We ran r2SCAN+D3(BJ) on Ge substituting for In in In2Al3P5 (C2) (1 in 6) and found that its substitution energy is 1.69 eV.
We ran r2SCAN on Ag substituting for Mg in Cs3MgH5 (I4/mcm) (1 in 4) (remark: doubtful: it includes the strain energy of another functional's geometry) and found that its substitution energy is 2.71 eV.
When a Fe_Mn center in tetragonal Y2MnNi4P3 (No. 115) (1/4 substitution) is calculated with r2SCAN, the substitution energy is 0.16 eV.
When a Se_Cl center in orthorhombic Ba3SiCl2 (No. 71) (1/10 substitution) is calculated with r2SCAN, the substitution energy is 0.22 eV.
We ran r2SCAN+SOC on a Se_S center (5-fold site) in orthorhombic BaLaAgS3 (No. 63) (1/18 substitution) (remark: doubtful: it includes the strain energy of another functional's geometry) and found that its substitution energy is 0.17 eV.
We ran PBEsol on a Mg_Sr center in scheelite-type SrMoO4 (No. 88) (1/4 substitution) and found that its substitution energy is 2.42 eV.
When a Ga_Ge center in chalcopyrite ZnGeAs2 (No. 122) (1/10 substitution) is calculated with r2SCAN+D3(BJ) (remark: doubtful), the substitution energy is -0.30 eV.
When an Y_Ba center in rhombohedral BaPtGa2 (No. 166) (1/8 substitution) is calculated with r2SCAN, the substitution energy is 0.21 eV.